Computed values

1. Na(110) [Im-3m] on InGaN2(110) [Pmc21] [wurtzite (10-10)]: r2SCAN+rVV10 with HSE06 band edges (remark: this method failed a lab check: a barrier's change between two metals on one substrate) E_c − E_F at the interface -0.21 eV, E_F − E_v at the interface 1.81 eV
2. Cmcm Hf3AlN(001) on P4/nmm NdOCl(001): r2SCAN+rVV10 shortest interatomic distance across the interface 2.61 Å, interface dipole (ID) 0.29 eV
3. BaMoO4(001) [I41/a]/Si3Ge(110) [P-4m2] [diamond structure (100)] junction: r2SCAN+rVV10 shortest interatomic distance across the interface 1.67 Å, interface dipole (ID) -1.50 eV
4. GaAsSb (Sb content 43.75%)–GaAs heterointerface, strained to GaAs (001): HSE06 + SOC conduction band offset ΔE_c (positive if lower in GaAs0.5625Sb0.4375) -0.151 eV, valence band offset ΔE_v (positive if lower in GaAs) 0.590 eV, computed energy gap of GaAs0.5625Sb0.4375 0.866 eV, computed energy gap of GaAs 1.304 eV
5. MgSiN2(100) with a TiN(001) overlayer: r2SCAN+rVV10 with HSE06 band edges E_c − E_F at the interface 2.82 eV
6. MoO3(100) [Pnma]/ZnSe(110) [F-43m]: r2SCAN+rVV10 with HSE06 band edges valence band offset ΔE_v (positive if lower in ZnSe) -2.97 eV, conduction band offset ΔE_c (positive if lower in ZnSe) -2.11 eV
7. Al0.7Ti0.3O1.41N0.16 in contact with 4H-SiC: dielectric-dependent PBE0 (remark: a learned potential made the glass) computed forbidden gap width of the dielectric 5.380 eV
8. Zr3Hf gate electrode on ZrO2: r2SCAN with HSE06 band edges (remark: a learned potential made the glass; doubtful) E_F − E_v at the interface 4.199 eV
9. Pm-3m ErMg(100) on Pnma Sb2S3(100): r2SCAN+rVV10 (remark: this method failed a lab check: work of separation) separation work 4.39 J m-2
10. CdS(10-10) [P63mc]/RbLaSe2(10-11) [R-3m] junction: r2SCAN+rVV10 separation work 0.45 J m-2, shortest interatomic distance across the interface 2.66 Å, interface dipole (ID) 1.60 eV
11. InGaP2(112) [P-4m2] [zincblende (110)]/ZnSnAs2(110) [I-42d], lattice match 3: r2SCAN+rVV10 with dielectric-dependent hybrid r2SCAN band edges (remark: not checked against measurements) valence band offset ΔE_v (positive if lower in ZnSnAs2) -0.52 eV, conduction band offset ΔE_c (positive if lower in ZnSnAs2) 0.75 eV
12. KNb0.5Sb0.5O3–Y0.5Bi0.5ScO3 heterointerface, strained to SrTiO3 (001): a dielectric-dependent hybrid + SOC (remark: this method failed a lab check: barrier for electrons) conduction band offset ΔE_c (positive if lower in KNb0.5Sb0.5O3) 0.667 eV